{"compound": "ZrCu7Al5", "space_group": "Imm2", "method": "r2SCAN", "unscreened intraband plasma energy [eV]": 4.66, "lowest principal unscreened plasma frequency [eV]": 4.05, "lowest plasmon frequency [eV]": 16.26, "LSPR quality factor −ε′/ε″ (λ = 633 nm)": 0.16, "solar absorptivity of the opaque material [%]": 37, "luminous transmittance of a 10 nm thick film [%]": 23}
{"compound": "ScZrV2Sb2", "space_group": "I4mm", "method": "r2SCAN", "unscreened intraband plasma energy [eV]": 2.61, "lowest principal unscreened plasma frequency [eV]": 1.60, "lowest plasmon frequency [eV]": 17.25, "solar absorptivity of the opaque material [%]": 49, "luminous transmittance of a 10 nm thick film [%]": 28, "spectral width of the hyperbolic regime [eV]": 0.00}
{"compound": "Y4Ag3Sn", "space_group": "I4/mmm", "method": "r2SCAN", "unscreened intraband plasma energy [eV]": 3.10, "lowest principal unscreened plasma frequency [eV]": 2.93, "lowest plasmon frequency [eV]": 11.66, "LSPR quality factor −ε′/ε″ (λ = 633 nm)": 0.08, "solar absorptivity of the opaque material [%]": 48, "luminous transmittance of a 10 nm thick film [%]": 35}
{"compound": "LaTcSi", "space_group": "P4/nmm", "method": "r2SCAN", "unscreened intraband plasma energy [eV]": 2.54, "lowest principal unscreened plasma frequency [eV]": 2.43, "lowest plasmon frequency [eV]": 15.22, "solar absorptivity of the opaque material [%]": 49, "luminous transmittance of a 10 nm thick film [%]": 30, "spectral width of the hyperbolic regime [eV]": 0.00}
{"compound": "Ag2VSe4", "space_group": "P-42m", "method": "r2SCAN+rVV10", "unscreened intraband plasma energy [eV]": 2.20, "lowest principal unscreened plasma frequency [eV]": 2.08, "lowest plasmon frequency [eV]": 12.66, "solar absorptivity of the opaque material [%]": 72, "luminous transmittance of a 10 nm thick film [%]": 55, "spectral width of the hyperbolic regime [eV]": 0.00}
{"compound": "YRuAl5", "space_group": "P4/mmm", "method": "r2SCAN", "unscreened intraband plasma energy [eV]": 4.74, "lowest principal unscreened plasma frequency [eV]": 4.02, "lowest plasmon frequency [eV]": 16.17, "LSPR quality factor −ε′/ε″ (λ = 633 nm)": 0.03, "solar absorptivity of the opaque material [%]": 44, "luminous transmittance of a 10 nm thick film [%]": 28}
{"compound": "Cu2AuGe", "space_group": "Pnma", "method": "r2SCAN", "unscreened intraband plasma energy [eV]": 5.48, "lowest principal unscreened plasma frequency [eV]": 4.61, "lowest plasmon frequency [eV]": 13.93, "LSPR quality factor −ε′/ε″ (λ = 633 nm)": 0.58, "solar absorptivity of the opaque material [%]": 30, "luminous transmittance of a 10 nm thick film [%]": 22}
{"compound": "Y3Pt2Ag", "space_group": "Cmmm", "method": "r2SCAN", "unscreened intraband plasma energy [eV]": 5.44, "lowest principal unscreened plasma frequency [eV]": 4.79, "lowest plasmon frequency [eV]": 12.07, "LSPR quality factor −ε′/ε″ (λ = 633 nm)": 0.40, "solar absorptivity of the opaque material [%]": 39, "luminous transmittance of a 10 nm thick film [%]": 48}
{"compound": "Ti2PtCu", "space_group": "I4/mmm", "method": "r2SCAN", "unscreened intraband plasma energy [eV]": 5.18, "lowest plasmon frequency [eV]": 13.26, "LSPR quality factor −ε′/ε″ (λ = 633 nm)": 0.40, "solar absorptivity of the opaque material [%]": 37, "luminous transmittance of a 10 nm thick film [%]": 31, "spectral width of the hyperbolic regime [eV]": 0.00}
{"compound": "Ca2Os3B5", "space_group": "C2", "method": "r2SCAN", "unscreened intraband plasma energy [eV]": 2.57, "lowest principal unscreened plasma frequency [eV]": 1.96, "lowest plasmon frequency [eV]": 19.60, "solar absorptivity of the opaque material [%]": 59, "luminous transmittance of a 10 nm thick film [%]": 37, "spectral width of the hyperbolic regime [eV]": 0.00}
{"compound": "Cu2Ga3", "space_group": "C2/c", "method": "r2SCAN", "unscreened intraband plasma energy [eV]": 6.52, "lowest principal unscreened plasma frequency [eV]": 6.28, "lowest plasmon frequency [eV]": 14.44, "LSPR quality factor −ε′/ε″ (λ = 633 nm)": 0.67, "solar absorptivity of the opaque material [%]": 24, "luminous transmittance of a 10 nm thick film [%]": 14}
{"compound": "TaAgAl2", "space_group": "P4/mmm", "method": "r2SCAN", "unscreened intraband plasma energy [eV]": 4.41, "lowest principal unscreened plasma frequency [eV]": 4.07, "lowest plasmon frequency [eV]": 17.32, "LSPR quality factor −ε′/ε″ (λ = 633 nm)": 0.04, "solar absorptivity of the opaque material [%]": 41, "luminous transmittance of a 10 nm thick film [%]": 24}
{"compound": "Hf4AuC2As", "space_group": "P-6m2", "method": "r2SCAN", "unscreened intraband plasma energy [eV]": 3.64, "lowest principal unscreened plasma frequency [eV]": 1.24, "lowest plasmon frequency [eV]": 18.98, "LSPR quality factor −ε′/ε″ (λ = 633 nm)": 0.10, "solar absorptivity of the opaque material [%]": 46, "luminous transmittance of a 10 nm thick film [%]": 42}
{"compound": "ScTi3Sn2N2", "space_group": "P3m1", "method": "r2SCAN", "unscreened intraband plasma energy [eV]": 4.32, "lowest principal unscreened plasma frequency [eV]": 2.08, "lowest plasmon frequency [eV]": 15.11, "solar absorptivity of the opaque material [%]": 43, "luminous transmittance of a 10 nm thick film [%]": 26, "spectral width of the hyperbolic regime [eV]": 0.00}
{"compound": "BaPd2SnAs", "space_group": "P4/nmm", "method": "r2SCAN", "unscreened intraband plasma energy [eV]": 4.57, "lowest principal unscreened plasma frequency [eV]": 3.70, "lowest plasmon frequency [eV]": 12.30, "LSPR quality factor −ε′/ε″ (λ = 633 nm)": 0.67, "solar absorptivity of the opaque material [%]": 41, "luminous transmittance of a 10 nm thick film [%]": 54}
{"compound": "ZnGa3Al12", "space_group": "P4/mmm", "method": "r2SCAN", "unscreened intraband plasma energy [eV]": 11.06, "lowest principal unscreened plasma frequency [eV]": 10.87, "lowest plasmon frequency [eV]": 15.32, "LSPR quality factor −ε′/ε″ (λ = 633 nm)": 1.8, "solar absorptivity of the opaque material [%]": 9, "luminous transmittance of a 10 nm thick film [%]": 7}
{"compound": "Ca5Au6Zn", "space_group": "Immm", "method": "r2SCAN", "unscreened intraband plasma energy [eV]": 4.45, "lowest principal unscreened plasma frequency [eV]": 3.86, "lowest plasmon frequency [eV]": 11.16, "LSPR quality factor −ε′/ε″ (λ = 633 nm)": 0.68, "solar absorptivity of the opaque material [%]": 31, "luminous transmittance of a 10 nm thick film [%]": 37}
{"compound": "Zr10Ga6N", "space_group": "P-31m", "method": "r2SCAN", "unscreened intraband plasma energy [eV]": 2.46, "lowest principal unscreened plasma frequency [eV]": 1.90, "lowest plasmon frequency [eV]": 16.72, "solar absorptivity of the opaque material [%]": 48, "luminous transmittance of a 10 nm thick film [%]": 27, "spectral width of the hyperbolic regime [eV]": 0.00}
{"compound": "Yb3Rh3Ga8", "space_group": "Immm", "method": "r2SCAN", "unscreened intraband plasma energy [eV]": 2.99, "lowest principal unscreened plasma frequency [eV]": 2.37, "lowest plasmon frequency [eV]": 14.49, "LSPR quality factor −ε′/ε″ (λ = 633 nm)": 0.10, "solar absorptivity of the opaque material [%]": 40, "luminous transmittance of a 10 nm thick film [%]": 28}
{"compound": "Sc2Zr2CBi2", "space_group": "I4/mmm", "method": "r2SCAN", "unscreened intraband plasma energy [eV]": 3.04, "lowest principal unscreened plasma frequency [eV]": 2.36, "lowest plasmon frequency [eV]": 16.55, "solar absorptivity of the opaque material [%]": 51, "luminous transmittance of a 10 nm thick film [%]": 34, "spectral width of the hyperbolic regime [eV]": 0.00}
{"compound": "YPd6Ga4", "space_group": "P-6m2", "method": "r2SCAN", "unscreened intraband plasma energy [eV]": 4.09, "lowest principal unscreened plasma frequency [eV]": 3.92, "lowest plasmon frequency [eV]": 13.20, "LSPR quality factor −ε′/ε″ (λ = 633 nm)": 0.26, "solar absorptivity of the opaque material [%]": 40, "luminous transmittance of a 10 nm thick film [%]": 30}
{"compound": "Sc5HfAl6", "space_group": "Immm", "method": "r2SCAN", "unscreened intraband plasma energy [eV]": 3.08, "lowest principal unscreened plasma frequency [eV]": 2.87, "lowest plasmon frequency [eV]": 14.97, "LSPR quality factor −ε′/ε″ (λ = 633 nm)": 0.01, "solar absorptivity of the opaque material [%]": 43, "luminous transmittance of a 10 nm thick film [%]": 17}
{"compound": "LaRh2Ge2", "space_group": "I4/mmm", "method": "r2SCAN", "unscreened intraband plasma energy [eV]": 4.02, "lowest principal unscreened plasma frequency [eV]": 3.21, "lowest plasmon frequency [eV]": 14.01, "solar absorptivity of the opaque material [%]": 47, "luminous transmittance of a 10 nm thick film [%]": 31, "spectral width of the hyperbolic regime [eV]": 0.00}
{"compound": "Zn2Ga4Al3", "space_group": "P3m1", "method": "r2SCAN", "unscreened intraband plasma energy [eV]": 10.15, "lowest principal unscreened plasma frequency [eV]": 10.06, "lowest plasmon frequency [eV]": 14.11, "LSPR quality factor −ε′/ε″ (λ = 633 nm)": 4.7, "solar absorptivity of the opaque material [%]": 5, "luminous transmittance of a 10 nm thick film [%]": 9}
{"compound": "Y2C2F", "space_group": "C2/c", "method": "r2SCAN", "unscreened intraband plasma energy [eV]": 2.61, "lowest principal unscreened plasma frequency [eV]": 1.06, "lowest plasmon frequency [eV]": 13.50, "solar absorptivity of the opaque material [%]": 62, "luminous transmittance of a 10 nm thick film [%]": 53, "spectral width of the hyperbolic regime [eV]": 0.00}
{"compound": "Th", "space_group": "Fm-3m", "method": "r2SCAN", "unscreened intraband plasma energy [eV]": 7.31, "lowest plasmon frequency [eV]": 12.24, "LSPR quality factor −ε′/ε″ (λ = 633 nm)": 0.55, "solar absorptivity of the opaque material [%]": 22, "luminous transmittance of a 10 nm thick film [%]": 9, "average imaginary part of the interband relative permittivity (800–2500 nm)": 62}
{"compound": "PtCu3Au2", "space_group": "Cmmm", "method": "r2SCAN", "unscreened intraband plasma energy [eV]": 6.70, "lowest principal unscreened plasma frequency [eV]": 6.48, "LSPR quality factor −ε′/ε″ (λ = 633 nm)": 0.75, "solar absorptivity of the opaque material [%]": 31, "luminous transmittance of a 10 nm thick film [%]": 29, "spectral width of the hyperbolic regime [eV]": 0.00}
{"compound": "Ba2Cu3Si5", "space_group": "Ibam", "method": "r2SCAN", "unscreened intraband plasma energy [eV]": 3.31, "lowest principal unscreened plasma frequency [eV]": 2.56, "lowest plasmon frequency [eV]": 12.75, "solar absorptivity of the opaque material [%]": 44, "luminous transmittance of a 10 nm thick film [%]": 25, "spectral width of the hyperbolic regime [eV]": 0.00}
{"compound": "ordered In2.5Ga0.5Sn2", "space_group": "P4/mmm", "method": "r2SCAN", "unscreened intraband plasma energy [eV]": 9.62, "lowest principal unscreened plasma frequency [eV]": 9.29, "lowest plasmon frequency [eV]": 12.23, "LSPR quality factor −ε′/ε″ (λ = 633 nm)": 2.6, "solar absorptivity of the opaque material [%]": 11, "luminous transmittance of a 10 nm thick film [%]": 15}
{"compound": "Rh2AgZn3", "space_group": "Cmmm", "method": "r2SCAN", "unscreened intraband plasma energy [eV]": 4.77, "lowest principal unscreened plasma frequency [eV]": 4.41, "lowest plasmon frequency [eV]": 12.93, "LSPR quality factor −ε′/ε″ (λ = 633 nm)": 0.17, "solar absorptivity of the opaque material [%]": 42, "luminous transmittance of a 10 nm thick film [%]": 27}
{"compound": "Mg2HfPd3", "space_group": "Cmmm", "method": "r2SCAN", "unscreened intraband plasma energy [eV]": 5.36, "lowest principal unscreened plasma frequency [eV]": 3.70, "lowest plasmon frequency [eV]": 11.90, "LSPR quality factor −ε′/ε″ (λ = 633 nm)": 0.46, "solar absorptivity of the opaque material [%]": 35, "luminous transmittance of a 10 nm thick film [%]": 30}
{"compound": "La4SiAs2", "space_group": "I-42d", "method": "r2SCAN+rVV10", "unscreened intraband plasma energy [eV]": 2.05, "lowest plasmon frequency [eV]": 12.98, "solar absorptivity of the opaque material [%]": 56, "luminous transmittance of a 10 nm thick film [%]": 45, "spectral width of the hyperbolic regime [eV]": 0.00, "average imaginary part of the interband relative permittivity (800–2500 nm)": 15}